{"formula": "ZnHg₆S₇", "sg": "I4̄m2", "xc": "LDA", "density [g/cc]": 7.423, "mean nearest-neighbour (NN) spacing [Å]": 2.482, "lattice parameter a [Å]": 4.053, "cell parameter along the c axis [Å]": 40.66, "average of the 4 shortest interatomic distances from the Hg site [Å]": 2.521}
{"formula": "HfGeO₄", "sg": "Pmn2₁", "xc": "PBE", "density [g/cc]": 7.772, "mean nearest-neighbour (NN) spacing [Å]": 1.960, "lattice parameter a [Å]": 3.099, "unit cell dimension b [Å]": 9.345, "cell parameter along the c axis [Å]": 4.650, "average of the 6 shortest interatomic distances from the Hf site [Å]": 2.075}
{"formula": "NbWC₂", "sg": "R3̄m", "xc": "PBE", "density [g/cc]": 11.54, "mean nearest-neighbour (NN) spacing [Å]": 2.202, "lattice parameter a [Å]": 3.130, "cell parameter along the c axis [Å]": 15.30, "average of the 6 shortest interatomic distances from the W site [Å]": 2.192}
{"formula": "PbGa₂CdO₆", "sg": "P3̄m1", "xc": "PBE+D3(BJ)", "density [g/cc]": 7.268, "mean nearest-neighbour (NN) spacing [Å]": 2.029, "lattice parameter a [Å]": 3.387, "cell parameter along the c axis [Å]": 12.76, "average of the 6 shortest interatomic distances from the Pb site [Å]": 2.229}
{"formula": "FeCo2Pt", "sg": "P2/m", "xc": "PBEsol", "density [g/cc]": 12.64, "mean nearest-neighbour (NN) spacing [Å]": 2.564, "lattice parameter a [Å]": 4.413, "unit cell dimension b [Å]": 2.611, "cell parameter along the c axis [Å]": 4.448, "conventional unit cell angle β [deg]": 109.1}
{"formula": "MnHg₅Se₂Te₄", "sg": "Cm", "xc": "PBE", "density [g/cc]": 7.102, "mean nearest-neighbour (NN) spacing [Å]": 2.709, "lattice parameter a [Å]": 7.885, "unit cell dimension b [Å]": 13.69, "cell parameter along the c axis [Å]": 7.480, "conventional unit cell angle β [deg]": 90.14}
{"formula": "TlAlH4", "sg": "P4/mmm", "xc": "PBE", "density [g/cc]": 5.267, "mean nearest-neighbour (NN) spacing [Å]": 1.912, "lattice parameter a [Å]": 3.512, "cell parameter along the c axis [Å]": 6.017, "min. NN distance for Tl [Å]": 2.797}
{"formula": "PtZrSi", "sg": "F4̄3m", "case": "-1.5% biaxial strain in the (001) plane", "xc": "PBE", "density [g/cc]": 9.202, "mean nearest-neighbour (NN) spacing [Å]": 2.642, "minimum first-shell coordination distance d_min of Si [Å]": 2.642, "maximum first-shell bond length around silicon [Å]": 2.642, "ε⊥ (normal to the (001) plane) [%]": 1.730}